hydrogenated a-SiCN containing 39 atom % H (Si$_{36}$N$_{22}$C$_{28}$H$_{54}$ supercell), reaction Si-H + CH3OH → Si-OCH3 + H2 of one molecule with one Si-H bond, one representative bond, length 1.49 Å, reacting Si center with 2 H and 2 C neighbors, departing H with 1 Si / transition-state theory on r²SCAN+rVV10 (remark: not checked against measurements; the glass is a bond-switching model; no tunnelling or back reaction) / log10 of the prefactor in s⁻¹ (including the zero-point term, 900 °C) 12.4
hydrolytic cleavage of the Si–F bond in Si(OH)F$_{2}$-F in liquid water, 3 additional explicit water molecules, pure water, associative mechanism / r²SCAN-D4/SMD//B3LYP-D4 (remark: this method missed its lab check) / Gibbs energy of the reactant complex relative to the separated reactants (25 °C) 3.6 kJ/mol / Gibbs energy of the first transition state relative to the separated reactants (Si-O forms, 25 °C) 18.7 kJ/mol / Gibbs energy of the first intermediate relative to the separated reactants (adduct, 25 °C) 0.2 kJ/mol / Gibbs energy of the second intermediate relative to the separated reactants (adduct, 25 °C) 0.5 kJ/mol / Gibbs energy of the third transition state relative to the separated reactants (Si-F breaks, 25 °C) 24.9 kJ/mol / Gibbs energy of the product complex relative to the separated reactants (25 °C) 2.8 kJ/mol
2×1-reconstructed Si(100) slab with both atoms of every dimer singly H-terminated, O atom (in C5H6F3O2; bonded to H and C; donating an H bond to O) of reacted trifluoroacetylacetone (enol) (turned into C5H6F3O2 (with H from the slab, on Si)), at a coverage of 0.85/nm² / PBEsol ΔSCF on r²SCAN+rVV10 geometries (remark: not checked against measurements; other products may be lower) / core-level O 1s binding-energy shift (relative to O bonded to C in gaseous Htfac) -0.51 eV
tetragonal dititanium nitride (Ti$_{2}$N) [P4$_{2}$/mnm], Au impurity, chemical-potential range limited by precipitation of the pure elements or by vacancies forming spontaneously, without other compounds as competing phases / DFT-r2SCAN (remark: this method missed its lab check; this route is in doubt) / equilibrium activation energy of diffusion by Ti vacancies, from its most stable site (Ti-rich) 4.94 eV / equilibrium activation energy of diffusion by Ti vacancies, from its most stable site (N-rich) 2.48 eV
Al3 cluster on Cu(100), most stable cluster geometry obtained, surface reaction not included / r²SCAN+rVV10 (remark: this method missed its lab check) / binding energy per atom against isolated adatoms (positive if bound) 0.14 eV / energy to detach one atom as an isolated adatom 0.26 eV / energy per atom relative to the bulk metal -0.18 eV / binding energy per atom against free atoms (positive if bound) 3.92 eV
unsupported 6-cation-layer ZrO$_{2}$ ($\bar{1}$11) slab cleaved from the monoclinic P21/c phase, bare, doped with 1 Ti for Zr per 44 Å² cell, dopants in the second cation layer / PBEsol on r²SCAN+rVV10 geometries (remark: the same calculation in r2SCAN+rVV10 missed its lab check) / segregation energy from the film's middle (negative if favorable) 0.009 eV per Ti
solid Sn(C4H10Se)2Cl4 (C4H10Se has SMILES CC[Se]CC), molecular crystal, space group P21/c, 2 formula units per primitive cell / PBE0-D4//rev-vdW-DF2 (remark: the same calculation in rev-vdW-DF2 missed its lab check on differences between like compounds) / static sublimation energy (no vibrations) 143.8 kJ/mol / sublimation enthalpy at 298 K 139.6 kJ/mol / D4 dispersion part of the static sublimation energy 131.1 kJ/mol
a-Ga$_{2}$O$_{3}$, O atom (bonded to 3 Ga at 1.83 to 1.91 Å) (the higher in coupling of 2 such), pristine, quenched model 2 / r²SCAN with semicore states (remark: such values missed their lab check; a learned potential made the glass) / quadrupole coupling C_Q of ¹⁷O 6.22 MHz
second intermediate in the aqueous cleavage of the Si-O bond of SiF3-OGe(OH)3 (a cluster model of SiGe's oxide) by HF with H3O⁺, 3 further explicit waters, etchant at 1 mol/L, its parts already together, associative path; at this point: adduct / B3LYP-D4/C-PCM / Si-O distance (bond to the leaving group) 1.783 Å
the gas-phase dissociation Ir(CNMe) → Ir + CNMe, CNMe: methyl isocyanide / ωB97M-V//ωB97X-D3(BJ) (remark: not checked against measurements) / bond dissociation energy at 0 K 2.52 eV
amorphous SiBCN with 8% H (modelled as Si28B24N54C8H10), reaction B-N + H2O → B-OH + H-N of one molecule with one B-N bond, at one 1.45 Å bond picked for a low transition state, with the attacked B bonded to 3 N, and the leaving N to 1 H and 2 B at angles of 104° and 118° to the bond / rev-vdW-DF2 on r²SCAN+rVV10 geometries (remark: not checked against measurements; the glass is a bond-switching model; other bonds change too; this glass's gap and easiest reactions may be those of defects) / energy of the molecule beside the bond before it reacts (relative to the free gas and the empty glass) -1.05 eV
gaseous hexachlorodisilane (Si2Cl6), Si atom (bonded to 3 Cl and Si; one of 2 alike), isolated molecular species / r²SCAN+rVV10 / bond length Si-Cl 2.03 Å / bond length Si-Si 2.33 Å
the reaction [RuF5]2(g) + 11/2 SiH4(g) → Ru2Si3(s) + 5/2 SiF4(g) + 11 H2(g) / rev-vdW-DF2 (remark: this method missed its lab check, putting depositions too far uphill) / electronic reaction energy -23.43 eV / reaction free energy with each gas at 1 bar (200 °C) -27.19 eV / reaction free energy with each gas at 1 bar (300 °C) -27.90 eV / reaction free energy with each gas at 1 bar (400 °C) -28.64 eV
reaction Ir(acac)(CO)2* → Ir(CH3C(O)CC(CH3)O)(CO)2* + H* on Ir(111) precovered with 5.0 O per nm², 1.61 nm² cell, acac: acetylacetonate / rev-vdW-DF2 / C-H distance in the transition state (breaking bond) 1.50 Å / magnitude of the transition state's imaginary frequency (rigid slab) 714 cm-1 / net Bader charge on the adsorbate in the transition state -0.05 e / zero-point correction to the forward barrier -0.20 eV
amorphous oxide of Ga and Zn in the atomic ratio 5:1, Zn atom (bonded to 4 O; 2.48 Å from the defect) at an O vacancy holding two H (charge +2; as one H on metal and a hydroxyl; the missing O was bonded to 2 Ga and 2 Zn; nearest metals Ga at 1.8 Å, Zn at 2.2 Å, Ga at 2.3 Å, Zn at 2.5 Å and Ga at 3.2 Å) / HSE06 on r²SCAN geometries (remark: such values missed their lab check; a learned potential made the glass) / quadrupole coupling C_Q of ⁶⁷Zn -17.3 MHz
zinc-blende SiGe, Vac$_{Si}$–P$_{Ge}$ center, an ordered alloy, charge 0, spin 1/2, about Cs symmetry, nucleus: Si with 4 Ge at 2.40 Å, 6.08 Å from the atom with the most spin / DD-PBE0 on HSE06 geometries / net spin on the atom (in its Voronoi cell) 0.017 electrons
KBi2 [Fd-3m], r2SCAN structure / DFT-PBEsol (remark: without dispersion, so weakly bound layers or chains may lie too far apart) / mean Fermi velocity 11.6 ×10⁵ m/s
bixbyite In2O3 [Ia-3], Ni on In's site, S6-symmetric In site, charge +1 / DFT-HSE06 / on-site force constant of Ni (softest direction) 26.0 eV/Å² / on-site force constant of Ni (intermediate direction) 27.6 eV/Å² / on-site force constant of Ni (stiffest direction) 27.6 eV/Å²
reaction TaCpN* → TaN* + (Cp)* on N-terminated ε-TaN(10-11) / harmonic transition-state theory on RPBE//rev-vdW-DF2 / log10 of the forward rate constant in s⁻¹ (200 °C) -18.6 / log10 of the forward rate constant in s⁻¹ (300 °C) -13.3 / log10 of the forward rate constant in s⁻¹ (400 °C) -9.6 / log10 of the backward rate constant in s⁻¹ (300 °C, per site at unit coverages) -2.6
the reaction Cu(Me-amd)* → Cu* + Me-amd* on Al-terminated θ-CuAl2(001), Me-amd: N,N'-dimethylacetamidinate / harmonic transition-state theory on optB88-vdW//rev-vdW-DF2 (remark: the same calculation in rev-vdW-DF2 missed its lab check on barriers; no saddle, as the path falls straight to the products) / log10 of the forward rate constant in s⁻¹ (200 °C) 8.4 / log10 of the forward rate constant in s⁻¹ (300 °C) 8.9 / log10 of the forward rate constant in s⁻¹ (400 °C) 9.3 / log10 of the reaction probability per collision from the gas (300 °C) 0.0
polar orthorhombic (Pca21) Hf0.5Zr0.5O2 with Ba on 3.12% of the cation sites and compensating vacancies on 1.56% of the O sites, (111) film at -3% biaxial strain, one quasi-random Zr16Hf15BaO63 cell, single domain, axis 1 the long one and 3 along the polarization as counted from fluorite / DFT-PBEsol (remark: not checked against measurements) / elastic constant C11 411 GPa / elastic constant C22 362 GPa / elastic constant C33 340 GPa / elastic constant C23 119 GPa / elastic constant C13 135 GPa / elastic constant C12 172 GPa
unsupported 2-cation-layer HfO$_{2}$ (001) slab cleaved from the monoclinic P21/c phase, double-sided H$_{2}$O adsorption, 2 per side per 26 Å² cell / r²SCAN on r²SCAN+rVV10 geometries (remark: the same calculation in r2SCAN+rVV10 missed its lab check) / surface energy (mean of both faces, relative to the crystal and free H2O at 0 K) -0.08 J/m² / energy change from the bare film (per H2O taken up, negative if favorable) -1.722 eV
a-InGaZnO$_{4}$, metal with a share of the trapped electrons at an O vacancy (charge 0) / HSE06 on r²SCAN geometries (remark: such values missed their lab check; a learned potential made the glass; some sites may ionize in a larger cell; some sites include a lasting rearrangement of the glass) / size of the quadrupole coupling C_Q of ⁶⁷Zn (mean over 23 sites where that is Zn) 22.2 MHz / size of the quadrupole coupling C_Q of ⁶⁷Zn (lowest of 23 sites where that is Zn) 9.5 MHz / size of the quadrupole coupling C_Q of ⁶⁷Zn (highest of 23 sites where that is Zn) 51.1 MHz / scatter (1σ) of the size of the quadrupole coupling C_Q of ⁶⁷Zn (over 23 sites where that is Zn) 10.6 MHz / size of the quadrupole coupling C_Q of ⁶⁷Zn (mean over the 3 sites where it's bonded to 2 O) 38.8 MHz / size of the quadrupole coupling C_Q of ⁶⁷Zn (mean over the 17 sites where it's bonded to 3 O) 21.0 MHz
hydroxylated anatase TiO2(001), with 4.7 terminal OH per nm², after replacing 1.6 OH per nm² by F, 1.28 nm² cell / HSE06//r²SCAN+rVV10 (remark: a rebuilt layer, which a real surface needn't reach) / highest occupied level of the slab (relative to vacuum) -9.14 eV / lowest unoccupied level of the slab (relative to vacuum) -5.18 eV
a 6-atom Ru cluster on bare β-Mo2N(001), lowest form found, unreacted with the surface / DFT-PBEsol (remark: the same calculation in r2SCAN+rVV10 missed its lab check; a larger cell may hold a lower, longer shape; rests on an intact structure that is metastable against reacting with the surface) / binding energy per atom against isolated adatoms (positive if bound) 0.43 eV / energy to detach one atom as an isolated adatom 0.49 eV / energy to split into adsorbed clusters of 4 and 2 atoms 1.21 eV / energy to split into adsorbed clusters of 3 and 3 atoms 1.14 eV
bare (0001) face of cobalt, reaction Hf(NMe2)4 → C8H23HfN4* + H* (by C-H scission; Hf(NMe2)4 = tetrakis(dimethylamido)hafnium) at a full inhibitor layer of (dimethylamino)trimethylsilane (bound by SiMe3(NMe2) → SiC5H14N* + ½ H2; 2.0 per nm²), less one molecule per cell,, slab cell with a surface area of 1.47 nm² / r²SCAN+rVV10 (remark: an unconfirmed saddle) / reacting C-H distance at the transition state 1.70 Å / reacting H-Co distance at the transition state 1.65 Å / reacting C-Co distance at the transition state 2.42 Å
amorphous SiO$_{2}$ with 4.1 OH groups/nm², surface O atom (bonded to Si, and to Si of the adsorbate; 0.5 Å below the adsorbate-free surface's top heavy atom) beside the adsorbed product of the step O-H* + SiH3(NSi2H6) → O-SiH2(NSi2H6)* + H2, at a coverage of 0.69/nm² / r²SCAN ΔSCF on r²SCAN+rVV10 geometries (remark: its lab check passed, but had no case like this; one small patch, and a learned potential made the glass; the surface is metastable, as it has a lower form; the product may have lower forms) / core-level O 1s binding energy (from the vacuum level of the adsorbate-free surface, calibrated to one measured line) 538.00 eV / core-level O 1s binding-energy shift (relative to the substrate's own line) -0.20 eV / initial-state part of the O 1s shift (relative to the substrate's own line) -0.23 eV / final-state (screening) part of the O 1s shift (relative to the substrate's own line) 0.03 eV
the gas-phase dissociation Rh(PH3)⁺ → Rh⁺ + PH3 / ωB97M-V//ωB97X-D3(BJ) (remark: not checked against measurements; an atom's spin-orbit lowering may be too small) / dissociation energy at 0 K 2.20 eV
OSG network (SiCOH) of composition Si$_{30}$C$_{10}$O$_{55}$H$_{30}$ with a third as many CH3 groups as silicon atoms, one triplet O2 molecule, at the top of the barrier in one periodic cell's bottleneck, closest contact 2.46 Å between O of the gas and H of the glass, opening centred 1.83 Å from the nearest atom of the undisturbed structure / r²SCAN+rVV10 (remark: the glass is a bond-switching model; the search can miss sites where the gas takes an electron or reacts) / harmonic wavenumber of the guest with the glass held still (highest mode) 1640 cm-1 / harmonic wavenumber of the guest with the glass held still (2nd highest mode) 120 cm-1 / harmonic wavenumber of the guest with the glass held still (3rd highest mode) 110 cm-1 / harmonic wavenumber of the guest with the glass held still (4th highest mode) 60 cm-1 / harmonic wavenumber of the guest with the glass held still (5th highest mode) 50 cm-1
amorphous HfAl2O5, reaction Al-O + HF → Al-F + H-O of one molecule with one Al-O bond, at one 1.88 Å bond picked for a low product, with the attacked Al bonded to 6 O, and the leaving O to 3 Al at angles of 89° and 120° to the bond / rev-vdW-DF2 on r²SCAN+rVV10 geometries (remark: the same calculation in r2SCAN+rVV10 missed its lab check on reaction energies; a learned potential made the glass; other bonds change too; the search is unsure in glasses with a metal; the molecule falls apart with no barrier; includes a lasting rearrangement of the glass) / reaction energy (from the free gas and the empty glass, negative if favourable) -1.34 eV
tetragonal BaCu$_{2}$Sb$_{2}$ [P4/nmm], geometry optimized at the r²SCAN level / LAK / mean Fermi velocity 8.45 ×10⁵ m/s
N_int in a W/o-Hf$_{0.5}$Zr$_{0.5}$O$_{2}$/W capacitor with (001)-oriented electrodes, d = 1.5 Å from the electrode's outermost plane, interface 1, 7.5×10¹³ cm^-2 / DFT-PBEsol (remark: one site in one model; another form of the defect shifts it differently; the oxide holds a little charge at the Fermi level; only its sign was checked against measurements) / shift of the electron barrier (positive if the effective work function rises) -0.08 eV